formula	symmetry	functional	result
rhombohedral CoSc<sub>7</sub>Cl<sub>12</sub>	R-3	r2SCAN	effective hole mass parallel to the ab plane 3.5 m_e; hole effective mass along c 4.6 m_e
RbTlMnCl4	P21/m	r²SCAN+U+rVV10	valence-band hole effective mass at an angle of 7° to c 7.6 m_e; m*<sub>h</sub>,b 19 m_e; valence-band hole effective mass at an angle of 7° to the reciprocal axis a* 41 m_e
Rb2BaMgCl6	P21/c	r²SCAN+rVV10	m*<sub>h</sub>,b 12 m_e; effective mass of holes at 2° to the a-axis 16 m_e; hole effective mass at 2 degrees from the direction perpendicular to the ab plane 23 m_e
triclinic K<sub>2</sub>NaIBr<sub>6</sub>	P-1	r²SCAN+rVV10	hole effective mass m<sub>h</sub>* at 13° to the [110] axis 2.5 m_e; hole effective mass at 13 degrees from the direction perpendicular to the ab plane 14 m_e; hole effective mass m<sub>h</sub>* at 12° to the [1−10] axis 43 m_e
orthorhombic KNb<sub>2</sub>PS<sub>10</sub>	Pca2<sub>1</sub>	r²SCAN+rVV10	hole effective mass along c 1.5 m_e; m<sub>h</sub>* along a 2.6 m_e; m*<sub>h</sub>,b 24 m_e
SrCaCdO2Cl2	Cm	r2SCAN	m<sub>h</sub>* along a 2.1 m_e; m*<sub>h</sub>,b 5.4 m_e; out-of-plane hole effective mass (⊥ ab) 5.6 m_e
BaZn(SeO3)2	P21/c	r2SCAN	m*<sub>h</sub>,b 2.7 m_e; hole effective mass at 15 degrees from the direction perpendicular to the ab plane 4.0 m_e; effective mass of holes at 15° to the a-axis 12 m_e
triclinic CuHg<sub>2</sub>NiF<sub>8</sub>	P-1	r²SCAN+U	hole effective mass at 14 degrees from the direction perpendicular to the ab plane 5.3 m_e; hole effective mass m<sub>h</sub>* at 5° to the [1−10] axis 8.1 m_e; hole effective mass m<sub>h</sub>* at 14° to the [110] axis 20 m_e
monoclinic NaCaPS<sub>4</sub>	P2<sub>1</sub>/m	r2SCAN	m*<sub>h</sub>,b 0.63 m_e; hole effective mass m<sub>h</sub>* at 9° to the [10−1] axis 3.1 m_e; hole effective mass m<sub>h</sub>* at 21° to the [101] axis 6.5 m_e
monoclinic C<sub>9</sub>H<sub>4</sub>Ag<sub>2</sub>N<sub>2</sub>O<sub>3</sub>	C2/c	r²SCAN+rVV10	valence-band hole effective mass at an angle of 2° to c 1.2 m_e; valence-band hole effective mass at an angle of 2° to the reciprocal axis a* 7.8 m_e; m*<sub>h</sub>,b 24 m_e
triclinic C<sub>22</sub>H<sub>30</sub>N<sub>12</sub>O<sub>8</sub>Zn	P-1	r²SCAN+rVV10	effective mass of holes at 8° to the a-axis 7.9 m_e; effective mass of holes at 12° to the ac-plane normal 25 m_e
tetragonal LaAgOS	P4bm	r2SCAN	effective hole mass parallel to the ab plane 0.74 m_e; hole effective mass along c 1.5 m_e